First-principles data

We ran rev-vdW-DF2 on the band of the O-H stretch of OH bonded to Si (one mode per cell) at the reacting site before the step O-H* + SiMe3(OEt) → O-SiMe3* + EtOH on amorphous SiO2 with 4.1 OH per nm² (1.5 nm² cell) (remark: such values missed their lab check in r2SCAN+rVV10; one small patch, and a learned potential made the glass) and found that its vibrational frequency in the harmonic approximation is 3706 cm-1.